When Rb_Ag[0] in Ag1 Cl6 Cr1 Rb2 [Fm-3m] (40 atoms/cell) is calculated with DD-r2SCANH, the theoretical widest gap near the Fermi level is 3.985 eV, the theoretical gap between filled and empty levels is 3.985 eV, the net spin moment of the cell is 12 μB and the largest spin moment on one atom is 3.043 μB.